| crystal | case | functional | remark | result |
|---|---|---|---|---|
| a-In-Ga-O (cation ratio In:Ga = 1:5) | O atom (of a hydroxyl; neighbours Ga at 1.87 Å (which has 5 O), In at 2.19 Å (6 O); H at 1.040 Å; 1.04 Å from the defect) at interstitial H (charge +1; as a hydroxyl; nearest metals Ga at 2.3 Å, Ga at 2.5 Å, In at 2.5 Å, Ga at 2.6 Å and Ga at 3.0 Å) | LAK ΔSCF on r2SCAN geometries | a learned potential made the glass; without the cell's charged background, about 0.2 eV higher per unit of positive charge | ΔE$_B$(O 1s) with respect to the pristine-film O average 0.27 eV |
| amorphous In-Ga oxide (In:Ga = 1:1) | O atom (neighbours Ga at 2.01 Å (which has 5 O), In at 2.12 Å (5 O), In at 2.16 Å (5 O), In at 2.32 Å (5 O); 2.4 Å from the defect) at an O vacancy (charge +2; the missing O was bonded to 1 In and 2 Ga; nearest metals Ga at 1.9 Å, Ga at 2.1 Å, In at 2.4 Å, In at 3.4 Å and In at 3.6 Å) | r2SCAN ΔSCF | not checked against measurements; a learned potential made the glass; without the cell's charged background, about 0.2 eV higher per unit of positive charge | ΔE$_B$(O 1s) with respect to the pristine-film O average 0.75 eV |
| bare (0001)-oriented slab of hexagonal La$_2$O$_3$ | surface O atom (bonded to H and 3 La; donating an H bond to Cl; 0.4 Å above the adsorbate-free surface's top heavy atom) beside reacted HCl (split into Cl (on La) and H (on O)), at a coverage of 0.83/nm² | r2SCAN ΔSCF on r2SCAN+rVV10 geometries | its lab check passed, but had no case like this; the substrate's O line converged slowly; other products may be lower; a little less sure, as it converged slowly | XPS chemical shift of O 1s from the substrate component 2.54 eV; O 1s final-state shift vs. the substrate line 1.28 eV |
| SiO2 on Si(001) | O atom (bonded to 2 Si at 1.62 Å with an angle of 132°; 3.2 Å from the defect's centre; 3.0 Å into the amorphous SiO2 from the interface) at a Si dangling bond (backed by three Si, a model of the Pb1 centre) with added CH3 (charge 0; 0.5 Å into the amorphous SiO2 from the interface) in a stack | r2SCAN ΔSCF on HSE06 geometries | atoms' shifts narrowly missed their lab check; one small model of the interface | O 1s binding energy shift with respect to the same atom without the defect -0.02 eV |